DFT results

Task: estimate the DFT-HSE06 result for Li2ThTe3 in R-3.
Answer: theoretical direct band gap 2.18 eV

Task: estimate the DFT-HSE06 result for YSb2O4Cl in P4/mmm.
Answer: theoretical direct band gap 2.43 eV